Calculated properties

According to DFT-r2SCAN, monoclinic Li<sub>2</sub>MgNiO<sub>4</sub> (P2/c) has a calculated density of 3.98 g/cm3, an energy relative to the most stable decomposition products of 15 meV/atom and an atomisation energy per atom of 4.59 eV per atom.
When PbZrO3 (orthorhombic perovskite, Pbam) is measured, the bulk modulus is 154 GPa. According to DFT-r2SCAN, PbZrO3 (R3c) has a bulk modulus of 82 GPa.
According to Meep, on r2SCAN+rVV10, cubic RhIrIn<sub>2</sub> (Fm-3m) has a contrast of the reticle's dense line/space pattern of 98.9 % and a two-pitch best-focus delta of the mask of 7.2 nm.
At the isotropic Eliashberg theory in r2SCAN level, monoclinic Ti<sub>3</sub>Pt<sub>3</sub>GaGeSi (Cm) shows a superconducting critical temperature T<sub>c</sub> (isotropic Migdal–Eliashberg, r2SCAN) of 0.0 K.
According to DFT-r2SCAN, the (310) surface of ZrGeO4 (I41/amd) has a surface energy σ of 1.17 J/m^2.
According to r2SCAN+rVV10, zinc-blende TcN has a net magnetization of 0.00 μB per atom.
At the rev-vdW-DF2 level, tetragonal Tl<sub>2</sub>SrF<sub>4</sub> (I4/mmm) shows a calculated density of 6.66 g/cm3 and an energy relative to the most stable decomposition products of 11 meV/atom.
According to DFT-r2SCAN, monoclinic Ti<sub>2</sub>TaWC<sub>4</sub> (P2/m) has a net magnetization of 0.00 μB per atom.
According to r2SCAN+U, monoclinic BiCu<sub>2</sub>O<sub>4</sub> (C2/c) has a largest site-resolved magnetic moment of 0.63 Bohr magnetons, a volume magnetization μ<sub>0M</sub> of 0.00 T and a magnetic energy difference ΔE = E<sub>other</sub> − E<sub>FM</sub> (lowest-energy other order) of -11.2 meV per magnetic atom.
At the DFT-r2SCAN level, alarsite (AlAsO<sub>4</sub>) shows a r2SCAN phonon thermal conductivity in the a direction at 300 K from Boltzmann transport theory of 3.38 W/mK, a κ<sub>lat</sub>,b (300 K, BTE, r2SCAN) of 3.38 W/mK, a r2SCAN BTE lattice thermal conductivity along c at 300 K of 7.34 W/mK, a phonon mean-free-path at a normalised accumulated thermal conductivity of 0.5 at 300 K (Peierls–Boltzmann equation, r²SCAN) of 29.7 nm, an isotope-pure κ<sub>ph</sub> at T = 300 K, averaged over directions (BTE, r2SCAN) of 4.70 W/mK and a four-phonon scattering fraction for heat-carrying modes at 300 K from the Boltzmann transport equation with r2SCAN of 27.0 %.
According to DFT-PBEsol, hexagonal Ti<sub>2</sub>NbC<sub>2</sub>N (P6<sub>3</sub>/mmc) has a calculated bandgap energy of 0.00 eV.
According to r2SCAN+rVV10 with independent particles and HSE06's gap, tetragonal Zn<sub>2</sub>SnS<sub>2</sub>Cl<sub>4</sub> (P-4m2) (gap: HSE06, wavelength: 299, thickness: 500) has a polarization-dependent absorption edge shift of 1.02 eV, a linear absorption coefficient at a wavelength of 299 nm of 3.22 per μm, a theoretical maximum solar cell efficiency for a film 500 nm thick of 4.0 %, a high-frequency dielectric constant ε<sub>∞</sub> in the independent-particle approximation of 3.97 and an Abbe number of 18.6.